Simulation summary

[TeO(H2PO4)2(OH)3]- in aqueous media, octahedral, singlet, ligand bound by 2 phosphoryl O, protonated at phosphoryl O ×4; ligand, in any protonation state: phosphate
functional: ωB97M-V/SMD//B3LYP-D4 with no outer waters
partial charge on Te from IAO population analysis: 2.81 e
average net charge per H2PO4 ligand from IAO population analysis: -0.74 e
IAO charge on the oxo ligand: -0.98 e
average OH ligand charge (IAO): -0.45 e
most positive H atomic charge (IAO): 0.447 e